Calculated properties

TiAl thermal ALD recipe (first pulse: Ti(C6H6)2, second pulse: Al(C2H5)3, substrate: Al-terminated γ-TiAl(110)), doses: 10 Pa for 2 s then 100 Pa for 10 s, with 5 s purges
functional: a mean-field microkinetic model on optB88-vdW//rev-vdW-DF2 (worse than guessing on published processes)
remark: this model missed its lab check; the model has no sink for the precursor's carbon, so any that stays limits growth; saturation is unsure, as dense layers rebuild the surface; no growth of TiAl, with solid TiC favoured; that may be false, as this functional puts deposition too far uphill; the lack of growth may be false, as a ligand can't leave in the model
net areal density of Al atoms added per cycle at 100 °C: 0.00 atoms/nm²
net areal density of Ti atoms added per cycle at 100 °C: 0.00 atoms/nm²

Al3Ti growth on the Al-terminated Al3Ti(110) surface by thermal ALD with sequential pulses of Ti(N(CH3)2)4 and then Al(C2H5)3, doses: 10 Pa for 2 s then 100 Pa for 10 s, with 5 s purges
functional: a mean-field microkinetic model on RPBE//rev-vdW-DF2 (worse than guessing on published processes)
remark: this model missed its lab check; the model has no sink for the precursor's carbon, so any that stays limits growth; saturation is unsure, as dense layers rebuild the surface; the cycles deposit an excess of the co-reactant's metal; the co-reactant alone keeps depositing its own metal
net areal density of Al atoms added per cycle at 400 °C: 2.9 atoms/nm²
net areal density of Ti atoms added per cycle at 400 °C: 0.00 atoms/nm²